Crystal  Space group  Case  Functional  Result
Mo₆AlSi (molybdenum aluminum silicide)  #200  neutral Mo on the Al site, 32-site supercell  DFT-PBE  mean outward shift of the defect site's first shell of neighbours 0.015 Å; largest shift of a host atom 0.018 Å
CsRbO₆Cl₂  #160  Se at the Cl position (site 2 of 2), 1/6 substitution  DFT-PBE  lattice constant a 6.280 Å; lattice constant c 18.84 Å; mean distance from the doped site to its 3 nearest neighbours 1.685 Å; change in volume per atom 1.409 %